strontium iron platinum phosphide (SrFePtP2) [I-4m2] by optB88-vdW => computed VBM–CBM gap 0.00 eV